DFT results

amorphous SiO2 with 4.1×10¹⁴ F atoms/cm², etch step (*O)SiF3 + Cl2(g) → *OCl + SiClF3(g) (Cl2 breaking the last Si-O back bond; once the site has reacted with 2 HF), four-coordinate silicon site, initial bond distances 1.56, 1.57 and 1.57 Å to fluorine and 1.60 Å to oxygen, 1.45 nm² cell by transition-state theory on rev-vdW-DF2//r2SCAN+rVV10 (remark: r2SCAN+rVV10 missed its lab check on barriers; a lower path may exist; one patch of a glass that a learned potential made; one site of one small amorphous model; the surface is metastable, as it has a lower form) -> log10 of the rate of crossing the barrier in s⁻¹ (from the gas at 1 Torr, per free site, 25 °C) -43.2, log10 of the rate of crossing the barrier in s⁻¹ (from the gas at 1 Torr, per free site, 250 °C) -23.9, log10 of the rate of crossing the barrier in s⁻¹ (from the gas at 1 Torr, per free site, 600 °C) -13.5, log10 of the rate constant of crossing the barrier in s⁻¹ (from the adsorbed state, 25 °C) -36.0, log10 of the rate constant of crossing the barrier in s⁻¹ (from the adsorbed state, 250 °C) -15.8
encounter complex in the gas-phase protolytic reaction of WO(OH)3Cl with H2O yielding WO(OH)4 and HCl, spin multiplicity 1 by ωB97X-D3(BJ) -> entropy at 298 K and 1 bar relative to the separated reactants -138.6 J/(mol K), total Hirshfeld charge on the first reactant's atoms -0.17 e